formula; system; functional; remark; ΔRA relative to the clean boundary [fΩ m²]; Sharvin-corrected specific resistance [fΩ m²]; 1 − T̄ (T̄ = mean electron transmission probability) [%]; Landauer G/A [×10¹⁵ S/m²]
Sn solute at the Ir Σ5(310)[001] STGB (fcc); substitutional solute on the Ir site, 4.28 atoms nm⁻²; PBEsol + Landauer transport; "the same calculation in r2SCAN missed its lab check on pure metals' clean boundaries; the solute changed the boundary's structure; may not be converged"; 0.032; 0.816; 62.6; 0.7681
Mg-decorated Σ5 (310)[001] symmetric tilt grain boundary in bcc W; substitutional solute on the W site, 3.15 atoms nm⁻²; r2SCAN + Landauer transport; "this method missed its lab check on pure metals' clean boundaries; may not be converged"; 0.52; 1.66; 59.1; 0.3565